Simulation summary

mBEEF gives a neutral molybdenum vacancy (V_Mo) (next to 2 S, 2 Se and 2 Te) in a sheet of Mo2SSe2Te (36-atom host supercell) (remark: doubtful) a work function of 4.9 eV.
HSE06 predicts that a neutral fluorine interstitial defect (F_i) in cadmium metastannate (R3c, #161) (40-atom host supercell) has a calculated max. energy gap near E_F of 1.795 eV, a calculated HOMO-LUMO gap of 1.795 eV, a net magnetic moment of the simulation cell (spin only) of 1 μB and a max. atomic spin moment m_s of 0.739 μB. In the lab, undoped CdSnO3 (perovskite) shows a band gap of 3.0 eV.
r2SCAN+D3(BJ) predicts that a bromine substitutional on oxygen (Br_O) (site 1 of 7) in Ba3O13V4 (C2/c, #15) (1-in-26 replacement) has a net magnetic moment of the simulation cell (spin only) of 1 μB and a max. atomic spin moment m_s of 0.348 μB.
PBEsol predicts that a scandium substitutional on titanium (Sc_Ti) in MoO6TiV2 (R3, #146) (1-in-4 replacement) (remark: doubtful: the cell isn't fully relaxed) has a calculated HOMO-LUMO gap of 0.000 eV.
EAM (force field) gives AlCo2Cu2 (I4/mmm, #139) a V/N of 12 Å³/atom.
HSE06 gives Cu2MgS2SeSiTe (Cm, #8) a mass density of 4.303 g/cm3, a mean nearest-neighbor separation of 2.302 Å, an a-axis length of 8.061 Å, a length of lattice vector b of 7.951 Å, a c-axis length of 6.695 Å and a conventional unit-cell parameter β of 125.9 deg.
rVV10 predicts that a tellurium substitutional on selenium (Te_Se) (next to 2 Al and 1 As) in AlAsSe3 (C2/m, #12) (1-in-18 replacement) has an energy of substitution of 0.7 eV.
HSE06 gives Mo3Al2C (P4132) a density of states within about 0.4 eV of the Fermi energy of 0.500 states/eV per atom.
r2SCAN predicts that Pd substituting for Zn in LiNbO3-type ZnSnO3 (R3c) (1 in 8) has an energy of substitution of 3.4 eV.
rev-vdW-DF2 gives Al2SnI4Br2 (P1) a calculated band gap of 2.1 eV.
MGGAC gives the (110) facet of AlRu4Ti5 (P4/mmm, #123) (8.7 Å thin film) a work function of 4.7 eV.
HSE06 gives a cadmium substitutional on mercury (Cd_Hg) (site 2 of 2) in Hg2S3Se3Zn4 (P3m1, #156) (1-in-8 replacement) a calculated max. energy gap near E_F of 1.586 eV and a calculated HOMO-LUMO gap of 1.586 eV.